First-principles data

Calculations on an O atom (bonded to 2 In and 1 Ga; 2.98 Å from the defect) at an O vacancy holding one H (charge -1; as H on metal; the missing O was bonded to 3 In and 1 Zn; nearest metals Zn at 1.8 Å, In at 2.2 Å, In at 2.7 Å, In at 2.8 Å and In at 3.4 Å) in amorphous InGaZnO_x (In/Ga/Zn molar ratio 2/1/1) with LAK on r2SCAN geometries (remark: such values missed their lab check; a learned potential made the glass; it may ionize in a larger cell; metals trap two of the electrons, and in HSE06 such forms are almost never as stable as charge +1) yield a C_Q(¹⁷O) of 4.50 MHz.
Calculations on the reaction of H₃O⁺(aq) with the TiO₂ model cluster TiF₃-OTi(OH)₃ that hydrolyzes the Ti–O bond (microsolvated by 3 additional H2O, c(etchant) = 1 mol/L, bond hydrolysis) with r2SCAN-D4/SMD//B3LYP-D4 (remark: this method missed its lab check; the change with temperature is unreliable; probably too high, as the hydronium must stay beside the bond; the metal has fewer neighbors than in many solids, so may react far more easily than its film; the metal may hold too few waters; ωB97M-V's barriers on metals are below measured ones; forms with a further bridge, which can be much lower, were left out) yield a base-10 logarithm of the per-bond Eyring rate in s⁻¹ at 80 °C and an etchant concentration of 1 mol L⁻¹ of 4.9 and a base-10 logarithm of the per-bond Eyring rate in s⁻¹ at 160 °C and an etchant concentration of 1 mol L⁻¹ of 5.0.
With ωB97M-V//ωB97X-D3(BJ), we obtain for the gas-phase dissociative ionization e⁻ + Hthd → (CH3)3CCCHC(O)C(CH3)3 + OH⁺ + 2 e⁻ (parent molecule: 2,2,6,6-tetramethyl-3,5-heptanedione (enol)) an Eth (thermochemical, 0 K) of 18.16 eV.
Calculations on a free-standing (100) film of 6 cation layers cut from cubic (fluorite, Fm-3m) CeO2 (with 3 H2O taken up on each face per 29 Å² cell) with r2SCAN on r2SCAN+rVV10 geometries (remark: not checked against measurements) yield an energy relative to the bulk cubic (fluorite, Fm-3m) phase and free H2O at 0 K of -97.8 meV per cation.